Computed values

crystal & space group & case & method & result \\
\hline
Hg3Zn3Se4Te2 & No. 156 & - & M06 & theoretical band gap 1.22 eV \\
CaPb2O5 & C2/c & - & M06 & theoretical band gap 2.48 eV \\
Sb2Se2Te & No. 160 & strained +2.4% in shear between [11-20] and [0001] & HSE06+D3 & mean distance to the nearest neighbour 2.883 Å; shortest distance from Sb to its first shell of neighbours 2.792 Å; longest distance from Sb to its first shell of neighbours 2.998 Å \\
BaAuBiS3 & No. 11 & - & GGA-PBEsol & volume 24.3 Å³/atom \\